Hf2MnGa2 (space group C2/m, #12) by r2SCAN + SOC => anisotropy constant K 0.54 MJ/m³, magnetic anisotropy ΔE 0.30 meV per magnetic atom
Fe5Rh (space group C2/m, #12) by r2SCAN + SOC => anisotropy constant K 0.078 MJ/m³, magnetic anisotropy ΔE 0.0072 meV per magnetic atom, magnetocrystalline anisotropy field μ₀H_A 0.084 T, theoretical (BH)_max 151 kJ/m³
Sr2NiRh (space group R3m) by r2SCAN + SOC => anisotropy constant K -0.045 MJ/m³, magnetic anisotropy ΔE -0.017 meV per magnetic atom
Sc3Co2Al (space group P4/mmm, #123) by r2SCAN + SOC => anisotropy constant K -0.040 MJ/m³, magnetic anisotropy ΔE -0.013 meV per magnetic atom
CrFeCo2 (space group P4/mmm) by r2SCAN + SOC => anisotropy constant K 0.16 MJ/m³, magnetic anisotropy ΔE 0.012 meV per magnetic atom, magnetocrystalline anisotropy field μ₀H_A 0.86 T, magnetic hardness parameter κ 0.95, theoretical (BH)_max 45 kJ/m³
Eu(OH)I (space group C2/m, #12) by r2SCAN + SOC => anisotropy constant K 0.050 MJ/m³, magnetic anisotropy ΔE 0.029 meV per magnetic atom
VPd9In2 (space group P4/mmm, #123) by r2SCAN + SOC => anisotropy constant K -0.18 MJ/m³, magnetic anisotropy ΔE -0.20 meV per magnetic atom
VOBr (vanadium(III) oxybromide) (space group Pmmn, #59) by r2SCAN + SOC => anisotropy constant K 0.044 MJ/m³, magnetic anisotropy ΔE 0.015 meV per magnetic atom
Hf2ZrCo (space group P4/mmm, #123) by r2SCAN + SOC => anisotropy constant K 1.31 MJ/m³, magnetic anisotropy ΔE 0.63 meV per magnetic atom
ZrMn6Sn4Ge2 (space group P6/mmm, #191) by r2SCAN + SOC => anisotropy constant K -0.17 MJ/m³, magnetic anisotropy ΔE -0.040 meV per magnetic atom
C8H18MnN16O6 (space group P-1, #2) by r2SCAN + SOC => anisotropy constant K 0.0018 MJ/m³, magnetic anisotropy ΔE 0.0050 meV per magnetic atom
SrFe4Al8 (space group I4/mmm, #139) by r2SCAN + SOC => anisotropy constant K 0.063 MJ/m³, magnetic anisotropy ΔE 0.020 meV per magnetic atom, magnetocrystalline anisotropy field μ₀H_A 0.33 T, magnetic hardness parameter κ 0.58, theoretical (BH)_max 47 kJ/m³
MgCo2Si (space group P4/mmm, #123) by r2SCAN + SOC => anisotropy constant K 0.14 MJ/m³, magnetic anisotropy ΔE 0.020 meV per magnetic atom
Y2CrIr3 (space group R-3m) by r2SCAN + SOC => anisotropy constant K 2.23 MJ/m³, magnetic anisotropy ΔE 1.5 meV per magnetic atom
Fe3Co3Ga2 (space group Pmmm, #47) by r2SCAN + SOC => anisotropy constant K 0.58 MJ/m³, magnetic anisotropy ΔE 0.057 meV per magnetic atom, magnetocrystalline anisotropy field μ₀H_A 0.98 T, magnetic hardness parameter κ 0.57, theoretical (BH)_max 449 kJ/m³
V4Fe3Ru (space group P4/mmm, #123) by r2SCAN + SOC => anisotropy constant K -0.072 MJ/m³, magnetic anisotropy ΔE -0.0065 meV per magnetic atom